With DFT (r2SCAN), we obtain for Cu4CaBaO4 (space group I-4m2) (remark: doubtful: the cell and its end members may not have kept one structure) a mixing energy relative to CaCu2O2 and BaCu2O2 in the I41/amd structure of 29.03 meV per atom.